When tris(cyclopentadienyl)lanthanum adsorbed on a full inhibitor layer of butanethiol (bound by BuSH + OH* → C4H9S* + H2O; 3.3 per nm²) on OH-terminated amorphous HfO2 (6.7 OH nm⁻²) (1.19 nm² of surface per supercell) is calculated with transition-state theory on HSE06-D3(BJ)//r2SCAN+rVV10 (remark: not checked against measurements; one patch of a glass that a learned potential made; with estimated vibrations), the Arrhenius activation energy of molecular desorption (250 °C) is 1.21 eV, the log10 of the rate constant of molecular desorption in s⁻¹ (150 °C) is 4.7, the log10 of the rate constant of molecular desorption in s⁻¹ (250 °C) is 7.5 and the log10 of the rate constant of molecular desorption in s⁻¹ (350 °C) is 9.4.
We ran transition-state theory on HSE06-D3(BJ)//r2SCAN+rVV10 on H2 adsorbed on methylated amorphous SiO2 (a model of SiOCH), with 2.8 Si-CH3 and 1.4 OH per nm², carrying the product of O-H* + Ru(acac)2(CO)2 → O-Ru(acac)(CO)2* + Hacac (1.45 nm² of surface per supercell) (remark: not checked against measurements; one patch of a glass that a learned potential made; the slab may have a lower form) and found that its Arrhenius activation energy of molecular desorption (250 °C) is 0.27 eV, its log10 of the rate constant of molecular desorption in s⁻¹ (150 °C) is 12.2 and its log10 of the rate constant of molecular desorption in s⁻¹ (250 °C) is 12.9.